RPBE on rescaled r²SCAN geometries run on TiTaN2 [I41/amd], F trapped at a vacancy of Ti (remark: not checked against measurements; the real crystal is probably full of vacancies, unlike this ideal one) finished: log10 of the vacancy-to-host-atom ratio at which half of the fluorine is trapped at 100 °C = -19.8, log10 of the vacancy-to-host-atom ratio at which half of the fluorine is trapped at 400 °C = -11.2, log10 of the vacancy-to-host-atom ratio at which half of the fluorine is trapped at 800 °C = -7.2
r2SCAN run on ZrSi2 (zirconium disilicide) [Cmcm], one F atom captured by the Zr monovacancy (remark: not checked against measurements) finished: log10 of the vacancy-to-host-atom ratio at which half of the fluorine is trapped at 100 °C = -17.6, log10 of the vacancy-to-host-atom ratio at which half of the fluorine is trapped at 400 °C = -10.1, log10 of the vacancy-to-host-atom ratio at which half of the fluorine is trapped at 800 °C = -6.6